Q: What does r²SCAN give for Na₅HP₂O₈ (Cm, no. 8)?
A: The density is 2.51 g/cm^3, the formation energy with respect to competing phases is 35 meV/atom and the E_coh per atom is 4.56 eV/atom.

Q: What does r2SCAN+rVV10 give for BeLiKF₄ (R3, no. 146)?
A: The density is 2.22 g/cm^3, the formation energy with respect to competing phases is 28 meV/atom and the E_coh per atom is 4.76 eV/atom.

Q: What does r²SCAN give for Zr₂Hf₂S₃ (P-3m1, no. 164)?
A: The density is 8.13 g/cm^3, the formation energy with respect to competing phases is 56 meV/atom, the E_coh per atom is 6.22 eV/atom and the electronic density of states at the Fermi level N(EF) is 0.13 per eV per atom.

Task: estimate the GGA-PBEsol result for Li2PdGe (F-43m).
Answer: density 5.97 g/cm^3 and electronic density of states at the Fermi level N(EF) 0.34 per eV per atom